{"compound": "LaYAg2Bi4", "space_group": "P4mm", "method": "r2SCAN+rVV10", "unscreened Drude plasma energy [eV]": 4.43, "lowest principal unscreened plasma frequency [eV]": 2.34, "lowest bulk plasmon energy [eV]": 12.50, "solar absorptance αs (opaque) [%]": 44, "visible light transmittance of a 10 nm film [%]": 22, "spectral extent of optical hyperbolicity [eV]": 0.04}
{"compound": "TlRb₄Br₆", "space_group": "P4/mnc, no. 128", "method": "r2SCAN+rVV10", "unscreened Drude plasma energy [eV]": 1.92, "lowest principal unscreened plasma frequency [eV]": 0.18, "lowest bulk plasmon energy [eV]": 1.40, "threshold photon energy ħω_ib for interband absorption [eV]": 1.48, "spectral width of the transmission window above the plasmon [eV]": 0.08, "solar absorptance αs (opaque) [%]": 79}